At the DFT (PBEsol) level, antipolar orthorhombic Pbca HfO2 with cation fractions of 9.38% scandium and 9.38% vanadium (zero stress, one Hf26Sc3V3O64 special quasirandom structure (SQS)) (remark: not checked against measurements) shows a calculated band gap (counting any defect levels) of 1.71 eV.